First-principles data

r²SCAN+rVV10 gives cubic BaCl2 [Fm-3m] (at 300 K) a lattice thermal conductivity of 4.0 W/m·K, an isotope-pure lattice thermal conductivity (LTC) of 4.0 W/m·K, a lattice thermal conductivity at a grain size of 100 nm of 2.6 W/m·K, a lattice thermal diffusivity of 3.2 mm²/s, a C<sub>V</sub>/V of 1.24 MJ/(m³ K) and a heat-capacity-weighted phonon–phonon linewidth in per cent of frequency of 2.6.

r2SCAN gives tetragonal SrMn<sub>2</sub>AsP [No. 107] (temp. 600 K) a lattice thermal conductivity κ<sub>L</sub> in the a direction of 2.1 W/m·K, a lattice thermal conductivity along the b axis of 2.1 W/m·K and a lattice thermal conductivity κ<sub>l</sub> in the c direction of 0.91 W/m·K.

r²SCAN+U gives orthorhombic lithium vanadyl phosphate (LiVO(PO<sub>4</sub>)) [No. 62] (temp. 600 K) a lattice thermal conductivity of 2.3 W/m·K, an isotope-pure lattice thermal conductivity (LTC) of 2.3 W/m·K, a lattice thermal conductivity at a grain size of 100 nm of 2.1 W/m·K, a lattice thermal diffusivity of 0.66 mm²/s, a C<sub>V</sub>/V of 3.45 MJ/(m³ K) and a heat-capacity-weighted phonon–phonon linewidth in per cent of frequency of 7.6.

r2SCAN predicts that monoclinic ScSeS [No. 12] (temp. 300 K) has a lattice thermal conductivity of 6.7 W/m·K, an isotope-pure lattice thermal conductivity (LTC) of 6.8 W/m·K, a lattice thermal conductivity at a grain size of 100 nm of 4.7 W/m·K, a lattice thermal diffusivity of 4.0 mm²/s, a C<sub>V</sub>/V of 1.68 MJ/(m³ K) and a heat-capacity-weighted phonon–phonon linewidth in per cent of frequency of 1.5.

r2SCAN gives sodium electro-sodalite (Na<sub>4</sub>Al<sub>3</sub>Si<sub>3</sub>O<sub>12</sub>) (temp. 300 K) a lattice thermal conductivity of 4.1 W/m·K, an isotope-pure lattice thermal conductivity (LTC) of 4.1 W/m·K, a lattice thermal conductivity at a grain size of 100 nm of 2.6 W/m·K, a lattice thermal diffusivity of 2.3 mm²/s, a C<sub>V</sub>/V of 1.78 MJ/(m³ K) and a heat-capacity-weighted phonon–phonon linewidth in per cent of frequency of 2.5.

r²SCAN+U predicts that triclinic Cs<sub>4</sub>Co<sub>3</sub>F<sub>10</sub> [No. 2] (temp. 300 K) has a lattice thermal conductivity κ<sub>L</sub> in the a direction of 0.86 W/m·K, a lattice thermal conductivity along the b axis of 0.62 W/m·K and a lattice thermal conductivity κ<sub>l</sub> in the c direction of 0.81 W/m·K.

r2SCAN predicts that monoclinic Ca<sub>3</sub>Ce<sub>2</sub>ZrN<sub>6</sub> [No. 12] (temp. 600 K) has a lattice thermal conductivity of 3.1 W/m·K, an isotope-pure lattice thermal conductivity (LTC) of 3.1 W/m·K, a lattice thermal conductivity at a grain size of 100 nm of 2.5 W/m·K, a lattice thermal diffusivity of 1.2 mm²/s, a C<sub>V</sub>/V of 2.67 MJ/(m³ K) and a heat-capacity-weighted phonon–phonon linewidth in per cent of frequency of 7.9.

r²SCAN+rVV10 predicts that triclinic Ge<sub>8</sub>Se<sub>7</sub>S [No. 2] (temp. 600 K) has a lattice thermal conductivity of 1.9 W/m·K, an isotope-pure lattice thermal conductivity (LTC) of 1.9 W/m·K, a lattice thermal conductivity at a grain size of 100 nm of 1.6 W/m·K, a lattice thermal diffusivity of 1.1 mm²/s, a C<sub>V</sub>/V of 1.75 MJ/(m³ K) and a heat-capacity-weighted phonon–phonon linewidth in per cent of frequency of 2.3.